r2SCAN+rVV10 predicts that CdTlBr2F [No. 11] has a formation energy of -1.42 eV/atom.
r2SCAN meta-GGA gives Co2ErSi2 [No. 139] a formation energy of -0.78 eV/atom.
r2SCAN meta-GGA gives Ti4CuZnN2 [P-6m2] a formation energy of -1.06 eV/atom.
r2SCAN meta-GGA gives AlGa2Au6 [No. 189] a formation energy of -0.12 eV/atom.